LDA predicts that IrPd2NiSi4 (iridium palladium nickel silicide) (Pm, No. 6) has a ΔEf of -0.66 eV atom⁻¹. SevenNet-l3i5 (machine-learned potential) predicts that BaCdSb2 (barium cadmium antimonide) (I4/mmm, No. 139) has a ΔEf of -0.62 eV atom⁻¹. PBE gives SiC7 (P-43m, No. 215) a ΔEf of 0.43 eV atom⁻¹. PET-OMat-S (machine-learned potential) predicts that the Nb-Mo-Ir-Pt compound NbMo5IrPt (Pmm2, No. 25) has a ΔEf of -0.16 eV atom⁻¹. LDA gives SrCaPb2O6 (strontium calcium lead oxide) (P4/mmm, No. 123) (remark: doubtful: it includes the strain energy of another functional's geometry) a ΔEf of -1.79 eV atom⁻¹. PET-MAD-S 1.6 (machine-learned potential) predicts that HfVMoSi6 (hafnium vanadium molybdenum silicide) (P2, No. 3) has a ΔEf of -0.40 eV atom⁻¹. PET-OMat-S (machine-learned potential) gives the V-Nb compound V2Nb (P-3m1, No. 164) a ΔEf of 0.32 eV atom⁻¹. LAK predicts that Al6P4SbAs (Pm, No. 6) (remark: doubtful: it includes the strain energy of another functional's geometry) has a ΔEf of -0.59 eV atom⁻¹. PBE+U gives TmEu2Zn4Ge4 (Immm) a ΔEf of -0.45 eV atom⁻¹. PW91 gives GeBi2Sb2Se7 (P3m1, No. 156) (remark: doubtful: it includes the strain energy of another functional's geometry) a ΔEf of -0.30 eV atom⁻¹. LDA predicts that PbAu2Se4 (lead gold selenide) (I41/a, No. 88) has a ΔEf of -0.17 eV atom⁻¹. PBE gives the Li-Mg-Pt-Ni compound Li2Mg4PtNi (R-3m, No. 166) a ΔEf of -0.38 eV atom⁻¹. PBEsol predicts that In2GaAsSb2 (Imm2, No. 44) has a ΔEf of -0.10 eV atom⁻¹. BLYP gives NbTa2Si6 (niobium tantalum silicide) (C222, No. 21) (remark: doubtful: it includes the strain energy of another functional's geometry) a ΔEf of -0.15 eV atom⁻¹. rVV10 gives GeGa4Te7 (P-3m1, No. 164) a ΔEf of -0.14 eV atom⁻¹. r2SCAN predicts that LiNaTa2O6 (lithium sodium tantalum oxide) (R3, No. 146) (remark: doubtful: it includes the strain energy of another functional's geometry) has a ΔEf of -2.88 eV atom⁻¹. MACE-MPA-0 (machine-learned potential) gives Ta2SiGe (Pmmm, No. 47) a ΔEf of -0.13 eV atom⁻¹. r2SCAN gives PdCo3Ge2Si2 (Pm) a ΔEf of -0.28 eV atom⁻¹. PBEsol gives MgCd2HgTe4 (magnesium cadmium mercury telluride) (Pm, No. 6) (remark: doubtful: it includes the strain energy of another functional's geometry) a ΔEf of -0.36 eV atom⁻¹. r2SCAN+rVV10 predicts that the Fe-Co-Sn compound FeCoSn2 (P6/mmm, No. 191) (remark: doubtful: it includes the strain energy of another functional's geometry) has a ΔEf of 0.04 eV atom⁻¹. r2SCAN predicts that GaBP2 (P-4m2, No. 115) has a ΔEf of -0.25 eV atom⁻¹. SevenNet-0+D3(BJ) (machine-learned potential) predicts that SiGeO4 (P63mc) has a ΔEf of -2.17 eV atom⁻¹. PBEsol gives WHfS4 (tungsten hafnium sulfide) (I-4, No. 82) a ΔEf of -0.70 eV atom⁻¹. PBE gives cinnabar-type CdTe a ΔEf of -0.32 eV atom⁻¹. In experiments on CdTe (F-43m), the formation enthalpy is -92.5 kJ/mol (single crystal, 298 K).